Crystal  Case  Theory  Remark  Result
an O vacancy near the interface of SiO2 on Si(001)  0.0 Å into the Si from interface 1, total charge 0, reaction: Si-Si + H2 → Si-H + H-Si  RPBE  one path at one site in one model; the reactants have a lower arrangement; not checked against measurements  forward activation energy 1.34 eV
a Si dangling bond (backed by two C and one N) near the interface of nitrided SiO2 on 4H-SiC(11-20)  0.6 Å into the 4H-SiC from interface 2, total charge 0, reaction: Si• + H2O → Si-OH + H  r²SCAN  one path at one site in one model; the bonds that change differ from those named; an end point may not be fully relaxed; the reactants have a lower arrangement; not checked against measurements  forward activation energy 0.84 eV; energy change of the reaction (products minus reactants) 0.06 eV